DFT results

F/Si(110) at a coverage of one F on every top-layer Si atom, etch step (*Si)(*SiF)SiF2 + HF(g) → (*Si)SiF3 + *SiHF (HF breaking the Si-Si chain bond; once the site has reacted with 1 F2), supercell cross-section 1.25 nm² by transition-state theory on r²SCAN+rVV10 (remark: this method missed its lab check on barriers) -> log10 of the rate of crossing the barrier in s⁻¹ (from the gas at 1 Torr, per free site, 25 °C) -16.7, log10 of the rate of crossing the barrier in s⁻¹ (from the gas at 1 Torr, per free site, 250 °C) -8.4, log10 of the rate of crossing the barrier in s⁻¹ (from the gas at 1 Torr, per free site, 600 °C) -4.0, log10 of the rate constant of crossing the barrier in s⁻¹ (from the adsorbed state, 25 °C) -12.0, log10 of the rate constant of crossing the barrier in s⁻¹ (from the adsorbed state, 250 °C) -1.8, log10 of the rate constant of crossing the barrier in s⁻¹ (from the adsorbed state, 600 °C) 3.5